Calculated properties

| compound | symmetry | case | functional | result |
|---|---|---|---|---|
| Co3ScB2 | P6/mmm | uniaxially strained by +3% along [11-20], zero transverse strain | r²SCAN | ⟨d_NN⟩ 2.167 Å; shortest Co–neighbor distance in the first coordination shell 2.034 Å; longest Co bond length in the first coordination shell 2.046 Å |
| Ti4O | Pm-3m | on the lattice of Zr4O | r²SCAN | ⟨d_NN⟩ 2.465 Å; mean first-shell distance at the Ti site 2.904 Å |